Simulation summary

Task: estimate the ωB97M-V/C-PCM//B3LYP-D4 result for aqueous-phase scission of the germanium–oxygen bond in GeF3-OGe(OH)3 (a molecular model for GeO2) by H3PO4 (with 3 extra explicit water molecules and 1 M etchant, via an associative route) (remark: this method missed its lab check).
Answer: ΔG(separated reactants → reactant complex) at 25 °C 15.5 kJ mol⁻¹, ΔG of the first intermediate (adduct) vs. separated reactants at 25 °C -27.4 kJ mol⁻¹, G(TS2) − ΣG(isolated reactants) for the Ge–O bond-forming step at 25 °C -8.8 kJ mol⁻¹, relative Gibbs energy of the adduct INT2 (25 °C, separated reactants as zero) -63.3 kJ mol⁻¹, ΔG(TS3, 2 H transfers) vs. separated reactants at 25 °C -13.8 kJ mol⁻¹ and Gibbs energy of the third reaction intermediate (adduct) minus the summed Gibbs energies of the individual reactants at 25 °C -48.6 kJ mol⁻¹

Q: What does DFT-HSE06 give for platinum on the silicon site (PtSi) in 4H-CSi (polytype 4H, h site of the Si sublattice, defect charge +2) (remark: from a small supercell, whose images affect the defect strongly)?
A: The smallest eigenvalue of the on-site force-constant matrix of Pt is 20.4 eV/Å², the on-site force constant of Pt along the intermediate principal axis is 20.5 eV/Å² and the Pt self-force constant along the stiffest principal axis is 20.5 eV/Å².

Task: estimate the DD-RSH-CAM result for interstitial tantalum (Ta_i) in O3W in P21/c, no. 14 (remark: this charge state isn't settled).
Answer: d_min(Ta–O), q = +5 1.94 Å

Q: What does transition-state theory on r²SCAN+rVV10 give for the reaction O-AlMe(OiPr)* + O3 → O-Al(OiPr)(CH2-OOOH)* (oxidant's insertion; following O-H* + AlMe2(OiPr) → O-AlMe(OiPr)* + CH4; the grafted Al is bonded to one O and one OH of the surface) on alpha-cristobalite SiO2 (101) surface, single silanol coverage 4.9 /nm² (cell cross-section 1.63 nm² parallel to the surface) (remark: not checked against measurements; one determinant describes ozone poorly)?
A: The log10 of the rate constant in s⁻¹ from the adsorbed state at 300 °C is 8.4 and the log10 of the rate constant in s⁻¹ from the adsorbed state at 400 °C is 9.0.

Q: What does B3LYP-D4/C-PCM with no outer waters give for [Al(C6H4O2)(H2O)4]⁺(aq) (octahedral, singlet, ligand bound by 2 phenolic O; ligand, in any protonation state: catecholate)?
A: The O–H bond length for the most positively charged H is 0.972 Å, the zero point energy EZP is 497.1 kJ mol⁻¹ and the coordination number of the Al center is 6.

Q: What does ωB97X-D3(BJ) give for gaseous Al(NEt2) (name: (diethylamido)aluminium)?
A: The interatomic distance d(Al-N) is 1.819 Å.

Task: estimate the r²SCAN on r²SCAN+rVV10 geometries result for the reaction Hf-O + H2 → Hf-H + H-O of one molecule with one Hf-O bond in HfO2 in non-crystalline form (site selected for a low-lying product state, Hf–O distance 1.91 Å, first shell of 6 O for the attacked Hf and 2 Hf for the leaving O, Hf–O–Hf = 140°) (remark: barely checked against measurements; a learned potential made the glass; other bonds change too; probably about 0.2 eV too low, to judge by coupled cluster on molecules; the search is unsure in glasses with a metal; the attacked bond doesn't fully break).
Answer: ΔE‡ (relative to the separated gas molecule and glass) 1.82 eV

Q: What does r²SCAN+rVV10 give for a polar o-phase (Pca21) ZrO2 (111) film with 4 layers of metal ions and vacuum on both sides (polar along c, each face carrying 4 H2O per 46 Å² cell, with 1 H⁺ fewer on the positive face and 1 more on the negative face) (remark: not checked against measurements)?
A: The mid-film polar off-centering as a proportion of bulk, measured along the bulk off-centering direction is 110 %, the magnitude of the in-plane cation off-centering relative to the anions at the slab center is 0.257 Å and the out-of-plane cation displacement relative to the anions at the slab centre (towards the positive face) is 0.187 Å.

Q: What does binary-encounter-Bethe (BEB) theory on Hartree-Fock orbitals with an ωB97M-V threshold give for gaseous MoO2(NMe2)2 (name: bis(dimethylamido)dioxomolybdenum) (remark: not checked against measurements; Hartree-Fock's electronic state may differ from DFT's)?
A: The 10 eV total electron ionisation (EI) cross-section is 0.295 Å², the 12 eV total electron ionisation (EI) cross-section is 0.721 Å², the 15 eV total electron ionisation (EI) cross-section is 1.92 Å², the 20 eV total electron ionisation (EI) cross-section is 5.95 Å², the 30 eV total electron ionisation (EI) cross-section is 12.7 Å² and the 50 eV total electron ionisation (EI) cross-section is 18.9 Å².

Q: What does HSE06 on r²SCAN geometries give for an O atom (bonded to 3 In; 2.85 Å from the defect) at interstitial H (charge -1; as H on metal; nearest metals Ga at 1.6 Å, In at 2.2 Å, Zn at 3.5 Å, Zn at 3.8 Å and In at 4.0 Å) in a-InGaZnO4 at a low density of 4.75 g/cm³ (remark: such values missed their lab check; a learned potential made the glass; usually not the lowest form at this charge)?
A: The oxygen-17 quadrupolar coupling C_Q is 3.71 MHz.

Q: What does r²SCAN+rVV10 give for a surface Rh atom (bonded to 9 Rh, and to Cl of the adsorbate; level with the adsorbate-free surface's top heavy atom; one of 8 alike) beside reacted PCl3 (split into P (on Rh) and 3 × Cl (on Rh)) on bare (111)-oriented rhodium surface (at a coverage of 1.01/nm²) (remark: other products may be lower)?
A: The shortest Rh-Rh bond distance is 2.61 Å, the longest Rh–Rh bond is 2.76 Å and the Rh–Cl bond length to the adsorbate is 2.40 Å.

Q: What does r²SCAN+rVV10 give for lanthanum-doped ZrO2 in the polar Pca2_1 phase, La on 12.5% of cation sites with compensating V_O on 3.12% of O sites ((001) film, εxx = εyy = +2%, single SQS cell (Zr28La4O62)) (remark: not checked against measurements; the polar phase is strongly distorted)?
A: The calculated electronic band gap (counting any defect levels) is 4.1 eV.

Q: What does HSE06 on r²SCAN geometries give for an O atom (bonded to 2 Ga and 1 Zn; 3.32 Å from the defect) at an O vacancy (charge +2; the missing O was bonded to 2 Ga and 2 Zn; nearest metals Zn at 1.6 Å, Zn at 2.1 Å, Ga at 2.4 Å, Ga at 2.9 Å and Zn at 3.1 Å) in a-GaZnO (Ga:Zn = 1:2) (remark: such values missed their lab check; a learned potential made the glass; includes a lasting rearrangement of the glass)?
A: The oxygen-17 quadrupolar coupling C_Q is 5.98 MHz.

Task: estimate the B2GP-PLYP-D3(BJ)//ωB97X-D3(BJ) result for dissociative ionization of gaseous Ta(NH2)5 to Ta(NH2)4⁺ + NH2 + 2e⁻ by electron impact (remark: not checked against measurements).
Answer: thermochemical threshold at 0 K 8.56 eV

Task: estimate the LAK on r²SCAN geometries result for an O atom (bonded to 1 In and 3 Zn; 3.08 Å from the defect) at an O vacancy holding one H (charge -1; as H on metal; the missing O was bonded to 4 Zn; nearest metals Zn at 1.8 Å, Zn at 1.9 Å, Zn at 2.1 Å, Zn at 2.7 Å and Zn at 3.1 Å) in a-InZnO (In:Zn = 1:5) (remark: such values missed their lab check; a learned potential made the glass; it may ionize in a larger cell; metals trap two of the electrons, and in HSE06 such forms are almost never as stable as charge +1).
Answer: oxygen-17 quadrupolar coupling C_Q 5.34 MHz

Task: estimate the transition-state theory on r²SCAN+rVV10 result for the reaction N-H* + ZrCp(NMe2)3 → N-Zr(NMe2)3* + CpH (ZrCp(NMe2)3 = (cyclopentadienyl)tris(dimethylamido)zirconium) on amorphous Si3N4 surface with 4.3 NH2 nm⁻² and 4.3 NH nm⁻² (surface cell area 1.16 nm², p = 10 Pa) (remark: this method missed its lab check on sticking probabilities; includes a surface proton's move; its edge-sharing tetrahedra may be unusually reactive; one patch of a glass that a learned potential made; the slab has a lower form; with estimated vibrations).
Answer: log10 of the net turnover frequency in s⁻¹ at 150 °C, neglecting competing reactions -8.4, log10 of the net turnover frequency in s⁻¹ at 250 °C, neglecting competing reactions -7.6, log10 of the net turnover frequency in s⁻¹ at 350 °C, neglecting competing reactions -7.1 and log10 of the net turnover frequency in s⁻¹ at 450 °C, neglecting competing reactions -6.6